{"formula": "amorphous In-Zn oxide (In:Zn = 1:5)", "case": "O atom (neighbours Zn at 1.94 Å (which has 4 O), Zn at 1.98 Å (4 O), Zn at 2.02 Å (3 O), Zn at 2.07 Å (4 O); 2.95 Å from the defect) at an O vacancy holding one H (charge +1; as H on metal; the missing O was bonded to 1 In and 3 Zn; nearest metals Zn at 2.0 Å, Zn at 2.2 Å, In at 2.6 Å, Zn at 2.7 Å and Zn at 3.2 Å)", "xc": "HSE06 on r2SCAN geometries", "remark": "such values missed their lab check; a learned potential made the glass", "quadrupole coupling C_Q of ¹⁷O [MHz]": -1.71, "field-gradient asymmetry η": 0.31}
{"formula": "amorphous 2:3:1 indium-gallium-zinc oxide", "case": "O atom (bonded to 3 Ga; 3.72 Å from the defect) at an O vacancy holding two H (charge +2; as one H on metal and a hydroxyl; the missing O was bonded to 1 In and 2 Ga; nearest metals Ga at 1.8 Å, In at 2.2 Å, Ga at 2.5 Å, Ga at 3.4 Å and Ga at 3.8 Å)", "xc": "r2SCAN", "remark": "such values missed their lab check; a learned potential made the glass", "quadrupole coupling C_Q of ¹⁷O [MHz]": 6.27, "field-gradient asymmetry η": 0.01}
{"formula": "amorphous 3:1:2 indium-gallium-zinc oxide", "case": "O atom (bonded to 1 In and 3 Zn; 2.84 Å from the defect) at interstitial H (charge -1; as a hydroxyl; nearest metals In at 2.5 Å, In at 2.6 Å, Zn at 2.6 Å, Zn at 2.7 Å and Zn at 2.7 Å)", "xc": "LAK on r2SCAN geometries", "remark": "such values missed their lab check; a learned potential made the glass; metals trap two of the electrons, and in HSE06 such forms are almost never as stable as charge +1; includes a lasting rearrangement of the glass", "quadrupole coupling C_Q of ¹⁷O [MHz]": -2.33}
{"formula": "amorphous In-Ga oxide (In:Ga = 1:5)", "case": "O atom (bonded to 2 In and 1 Ga; 3.09 Å from the defect) at interstitial H (charge -1; as a hydroxyl; nearest metals Ga at 2.5 Å, In at 2.7 Å, Ga at 2.7 Å, Ga at 2.9 Å and Ga at 2.9 Å)", "xc": "LAK on r2SCAN geometries", "remark": "such values missed their lab check; a learned potential made the glass; metals trap two of the electrons, and in HSE06 such forms are almost never as stable as charge +1", "quadrupole coupling C_Q of ¹⁷O [MHz]": 5.55}
{"formula": "amorphous oxide of In and Ga in the atomic ratio 1:2", "case": "O atom (bonded to 1 In and 2 Ga at 1.83 to 2.10 Å), defect-free quenched configuration #4", "xc": "r2SCAN", "remark": "such values missed their lab check; a learned potential made the glass", "quadrupole coupling C_Q of ¹⁷O [MHz]": 5.91, "field-gradient asymmetry η": 0.23}
{"formula": "amorphous In-Zn oxide (In:Zn = 2:1)", "case": "O atom (bonded to 2 In and 2 Zn at 1.97 to 2.17 Å), defect-free, quenched sample 5", "xc": "r2SCAN", "remark": "such values missed their lab check; a learned potential made the glass", "quadrupole coupling C_Q of ¹⁷O [MHz]": -0.99, "field-gradient asymmetry η": 0.86}
{"formula": "amorphous oxide of In and Ga in the atomic ratio 3:1", "case": "O atom (bonded to 3 In; 2.54 Å from the defect) at an O vacancy with one H 2.3 Å away (charge -1; as H on metal; the missing O was bonded to 4 In; the metals nearest to the vacant site are Ga at 1.6 Å, In at 2.2 Å, In at 2.3 Å, In at 2.6 Å and In at 3.7 Å)", "xc": "HSE06 on r2SCAN geometries", "remark": "such values missed their lab check; a learned potential made the glass; it may ionize in a larger cell; metals trap two of the electrons, and in HSE06 such forms are almost never as stable as charge +1", "quadrupole coupling C_Q of ¹⁷O [MHz]": 5.07}
{"formula": "amorphous oxide of Ga and Zn in the atomic ratio 5:1", "case": "O atom (bonded to 2 Ga and 1 Zn; 3.07 Å from the defect) at an O vacancy with one H 2.1 Å away (charge -1; as H on metal; the missing O was bonded to 3 Ga; the metals nearest to the vacant site are Ga at 1.5 Å, Ga at 1.7 Å, Ga at 2.5 Å, Ga at 3.5 Å and Zn at 3.5 Å)", "xc": "r2SCAN", "remark": "such values missed their lab check; a learned potential made the glass; metals trap two of the electrons", "quadrupole coupling C_Q of ¹⁷O [MHz]": 4.99, "field-gradient asymmetry η": 0.12}
{"formula": "amorphous oxide of Ga and Zn in the atomic ratio 1:5", "case": "O atom (bonded to 2 Ga and 2 Zn; 3.90 Å from the defect) at interstitial H (charge +1; as a hydroxyl; nearest metals Zn at 2.5 Å, Ga at 2.5 Å, Zn at 2.5 Å, Zn at 2.6 Å and Zn at 2.7 Å)", "xc": "LAK on r2SCAN geometries", "remark": "such values missed their lab check; a learned potential made the glass; the sign means little, as η is near 1", "quadrupole coupling C_Q of ¹⁷O [MHz]": 2.74}
{"formula": "amorphous oxide of Ga and Zn in the atomic ratio 1:1", "case": "O atom (bonded to 2 Ga and 2 Zn; 3.21 Å from the defect) at an O vacancy (charge 0; the missing O was bonded to 1 Ga and 3 Zn; nearest metals Zn at 1.6 Å, Zn at 1.6 Å, Zn at 1.9 Å, Ga at 2.2 Å and Ga at 3.2 Å)", "xc": "LAK on r2SCAN geometries", "remark": "such values missed their lab check; a learned potential made the glass", "quadrupole coupling C_Q of ¹⁷O [MHz]": 1.39}
{"formula": "amorphous oxide of In and Zn in the atomic ratio 1:2", "case": "O atom (bonded to 1 In and 3 Zn; to 1 In and 4 Zn without the defect; 2.95 Å from the defect) at interstitial H (charge -1; as a hydroxyl; nearest metals Zn at 2.7 Å, In at 2.7 Å, Zn at 2.8 Å, Zn at 3.1 Å and Zn at 3.1 Å)", "xc": "LAK on r2SCAN geometries", "remark": "such values missed their lab check; a learned potential made the glass; it may ionize in a larger cell; metals trap two of the electrons, and in HSE06 such forms are almost never as stable as charge +1; includes a lasting rearrangement of the glass", "quadrupole coupling C_Q of ¹⁷O [MHz]": 3.33}
{"formula": "amorphous In-Ga-Zn oxide (In:Ga:Zn = 2:1:2)", "case": "O atom (neighbours Ga at 1.95 Å (which has 4 O), Ga at 1.99 Å (4 O), Zn at 2.11 Å (5 O), In at 2.33 Å (5 O); 1.64 Å from the defect) at an O vacancy (charge +2; the missing O was bonded to 2 In, 1 Ga and 1 Zn; nearest metals Ga at 1.6 Å, Zn at 1.9 Å, In at 2.5 Å, In at 2.7 Å and In at 3.3 Å)", "xc": "HSE06 on r2SCAN geometries", "remark": "such values missed their lab check; a learned potential made the glass; includes a lasting rearrangement of the glass", "quadrupole coupling C_Q of ¹⁷O [MHz]": -5.35, "field-gradient asymmetry η": 0.54}
{"formula": "amorphous oxide of In and Zn in the atomic ratio 5:1", "case": "O atom (bonded to 3 In and 1 Zn; 3.67 Å from the defect) at an O vacancy holding one H (charge -1; as H on metal; the missing O was bonded to 3 In; nearest metals In at 1.7 Å, In at 2.0 Å, In at 2.3 Å, In at 2.9 Å and Zn at 3.4 Å)", "xc": "LAK on r2SCAN geometries", "remark": "such values missed their lab check; a learned potential made the glass; the structure isn't a minimum in HSE06; it may ionize in a larger cell; metals trap two of the electrons, and in HSE06 such forms are almost never as stable as charge +1; the sign means little, as η is near 1", "quadrupole coupling C_Q of ¹⁷O [MHz]": -1.93}
{"formula": "amorphous InGaZnO₄ cooled from the melt at 270 K/ps", "case": "O atom (bonded to 2 Ga and 1 Zn; 2.48 Å from the defect) at an O vacancy with one H 2.1 Å away (charge -1; as H on metal; the missing O was bonded to 1 Ga and 3 Zn; the metals nearest to the vacant site are Ga at 1.7 Å, Zn at 1.8 Å, Zn at 2.0 Å, Zn at 2.6 Å and Zn at 2.7 Å)", "xc": "HSE06 on r2SCAN geometries", "remark": "such values missed their lab check; a learned potential made the glass; it may ionize in a larger cell; metals trap two of the electrons, and in HSE06 such forms are almost never as stable as charge +1; includes a lasting rearrangement of the glass", "quadrupole coupling C_Q of ¹⁷O [MHz]": 5.59}
{"formula": "amorphous Ga₂O₃", "case": "O atom (bonded to 4 Ga at 1.83 to 2.03 Å), defect-free quenched configuration #6", "xc": "r2SCAN", "remark": "such values missed their lab check; a learned potential made the glass", "quadrupole coupling C_Q of ¹⁷O [MHz]": -2.03, "field-gradient asymmetry η": 0.88}
{"formula": "amorphous In₂O₃", "case": "O atom (bonded to 4 In; 3.50 Å from the defect) at an O vacancy with one H 3.8 Å away (charge -1; as H on metal; the missing O was bonded to 3 In; the metals nearest to the vacant site are In at 1.8 Å, In at 1.9 Å, In at 2.2 Å, In at 3.5 Å and In at 3.5 Å)", "xc": "r2SCAN", "remark": "such values missed their lab check; a learned potential made the glass; it may ionize in a larger cell; metals trap two of the electrons, and in HSE06 such forms are almost never as stable as charge +1", "quadrupole coupling C_Q of ¹⁷O [MHz]": -1.96, "field-gradient asymmetry η": 0.41}
{"formula": "amorphous In-Ga-Zn oxide (In:Ga:Zn = 10:1:1)", "case": "O atom (bonded to 3 In; 3.27 Å from the defect) at an O vacancy (charge +2; the missing O was bonded to 2 In and 2 Zn; nearest metals Zn at 2.2 Å, In at 2.3 Å, In at 2.5 Å, Zn at 2.5 Å and In at 3.4 Å)", "xc": "LAK on r2SCAN geometries", "remark": "such values missed their lab check; a learned potential made the glass", "quadrupole coupling C_Q of ¹⁷O [MHz]": 4.29}
{"formula": "amorphous oxide of Ga and Zn in the atomic ratio 2:1", "case": "O atom (bonded to 2 Ga and 1 Zn; 2.77 Å from the defect) at interstitial H (charge -1; as a hydroxyl; nearest metals Zn at 2.2 Å, Zn at 2.5 Å, Ga at 2.5 Å, Ga at 2.7 Å and Ga at 2.7 Å)", "xc": "HSE06 on r2SCAN geometries", "remark": "such values missed their lab check; a learned potential made the glass; the structure isn't a minimum in HSE06; metals trap two of the electrons; includes a lasting rearrangement of the glass", "quadrupole coupling C_Q of ¹⁷O [MHz]": -4.28}
{"formula": "amorphous 1:3:2 indium-gallium-zinc oxide", "case": "O atom (of a hydroxyl; neighbours Ga at 2.05 Å (which has 3 O), Zn at 2.11 Å (4 O), In at 2.34 Å (6 O); H at 0.983 Å; 0.98 Å from the defect) at interstitial H (charge -1; as a hydroxyl; nearest metals Ga at 2.3 Å, Zn at 2.4 Å, Zn at 2.7 Å, In at 2.8 Å and Ga at 2.8 Å)", "xc": "LAK on r2SCAN geometries", "remark": "such values missed their lab check; a learned potential made the glass; metals trap two of the electrons, and in HSE06 such forms are almost never as stable as charge +1; includes a lasting rearrangement of the glass", "quadrupole coupling C_Q of ¹⁷O [MHz]": -6.13, "field-gradient asymmetry η": 0.34}
{"formula": "amorphous oxide of In and Ga in the atomic ratio 1:1", "case": "O atom (bonded to 1 In and 2 Ga at 1.85 to 2.11 Å), defect-free quenched configuration #7", "xc": "HSE06 on r2SCAN geometries", "remark": "such values missed their lab check; a learned potential made the glass", "quadrupole coupling C_Q of ¹⁷O [MHz]": 6.39}
{"formula": "amorphous 1:1:4 indium-gallium-zinc oxide", "case": "O atom (bonded to 1 In and 3 Zn; 3.27 Å from the defect) at interstitial H (charge +1; as a hydroxyl; nearest metals Zn at 2.4 Å, Zn at 2.4 Å, Zn at 2.4 Å, Zn at 2.6 Å and In at 2.7 Å)", "xc": "LAK on r2SCAN geometries", "remark": "such values missed their lab check; a learned potential made the glass; includes a lasting rearrangement of the glass", "quadrupole coupling C_Q of ¹⁷O [MHz]": 3.15}
{"formula": "amorphous 2:1:1 indium-gallium-zinc oxide", "case": "O atom (bonded to 3 In; 3.14 Å from the defect) at an O vacancy with one H 3.4 Å away (charge -1; as H on metal; the missing O was bonded to 3 In and 1 Zn; the metals nearest to the vacant site are Ga at 1.6 Å, In at 1.7 Å, In at 2.4 Å, Zn at 3.0 Å and In at 3.6 Å)", "xc": "HSE06 on r2SCAN geometries", "remark": "such values missed their lab check; a learned potential made the glass; metals trap two of the electrons, and in HSE06 such forms are almost never as stable as charge +1", "quadrupole coupling C_Q of ¹⁷O [MHz]": 4.26}
{"formula": "amorphous oxide of In and Ga in the atomic ratio 2:1", "case": "O atom (bonded to 3 In; 2.85 Å from the defect) at an O vacancy (charge 0; the missing O was bonded to 2 In and 2 Ga; nearest metals In at 1.8 Å, Ga at 1.8 Å, In at 2.1 Å, Ga at 2.3 Å and Ga at 3.7 Å)", "xc": "LAK on r2SCAN geometries", "remark": "such values missed their lab check; a learned potential made the glass", "quadrupole coupling C_Q of ¹⁷O [MHz]": 4.62}
{"formula": "amorphous In-Ga-Zn oxide (In:Ga:Zn = 2:1:3)", "case": "O atom (bonded to 2 In and 1 Ga; 2.94 Å from the defect) at an O vacancy (charge 0; the missing O was bonded to 2 In and 2 Zn; nearest metals In at 1.3 Å, Zn at 2.1 Å, In at 2.4 Å, Zn at 3.1 Å and Zn at 3.1 Å)", "xc": "HSE06 on r2SCAN geometries", "remark": "such values missed their lab check; a learned potential made the glass", "quadrupole coupling C_Q of ¹⁷O [MHz]": 4.86}